{"formula": "ZnCu2GeTe4", "sg": "I-42m", "case": "As_Cu, 1 of 8 replaced", "xc": "PET-OMAD-S (machine-learned potential)", "substitutional energy [eV]": 1.84}